First-principles data

With RPA@PBEsol, we obtain for Co7Pt (space group Fm-3m) (remark: doubtful: it includes the strain energy of another functional's geometry) a ΔE$_{mix}$ vs. Fm-3m Co and Fm-3m Pt of -17.11 meV atom⁻¹.